| formula | space group | functional | result |
|---|---|---|---|
| HfZrRhCu | Amm2 | DFT-r2SCAN | N(E_F) including spin-orbit coupling 0.80 per eV per atom; atomisation energy per atom including spin-orbit effects 5.71 eV per atom |
| CHf2Ni | Cmcm | DFT-r2SCAN | N(E_F) including spin-orbit coupling 0.40 per eV per atom; atomisation energy per atom including spin-orbit effects 6.81 eV per atom |
| AcF8Pd2 | Immm | DFT-r2SCAN | N(E_F) including spin-orbit coupling 0.17 per eV per atom |
| ordered Sc3GeTe1.5Se0.5 | C2/m | DFT-r2SCAN | N(E_F) including spin-orbit coupling 0.40 per eV per atom |